DFT results

Q: What does r2SCAN+rVV10 give for Au3Zn3Ga4 (Im-3m)?
A: The V/N is 17.6 Å³ per atom.

Q: What does VASP (PBEsol) give for +0.32%-strained Si with Ga concentration 3×10¹³ cm⁻³?
A: The binding energy (BE) is 42.9 meV and the freezeout temperature is 54.7 K.

Task: estimate the PBE result for NaScPd$_2$ (Fm$\bar{3}$m).
Answer: heat of formation -0.47 eV/atom

Q: What does r2SCAN+rVV10 give for RbMgCl3 (Pm-3m)?
A: The hole self-trapping energy is 0.74 eV, the self-trapped hole (STH) level above E$_v$ is 2.56 eV and the activation energy for hole hopping is 0.18 eV.

Q: What does r2SCAN give for NdPt$_3$B (P4mm)?
A: The heat of formation is -0.97 eV/atom.

Q: What does VASP (PBEsol with hybrid band edges) give for boron-doped 4H-SiC with a doping concentration of 10^17.5 cm⁻³, grown at 2200 °C, an anion share of 0.9 and a hydrogen pressure of 10^−1 bar (remark: hydrogen from H2 or its compound with the anion, whichever gives it the lower chemical potential)?
A: The log₁₀(p/cm⁻³) is 15.42, the decimal logarithm of the compensation charge density in cm⁻³ is 15.19 and the solute supersaturation Δμ is -1.39 eV.

Task: estimate the r2SCAN result for Ti$_3$Nb$_2$Ge$_3$ (P6$_3$/mcm).
Answer: calculated band gap 0.00 eV

Task: estimate the RPBE result for the (110) Mn$_4$Ni$_5$Sb$_4$ surface (P$\bar{4}$3m) (remark: on the Mn2Ni3Sb2 side of (110), nearest to Mn and Ni).
Answer: activation barrier E$_a$ for dissociating gaseous CO on the surface, calculated with the RPBE functional 1.17 eV, ΔE‡(CO* dissociation, RPBE) 2.56 eV, CO dissociation TS energy (RPBE) 1.17 eV and dissociative chemisorption energy of CO with fragments on neighbouring sites at the RPBE level -0.60 eV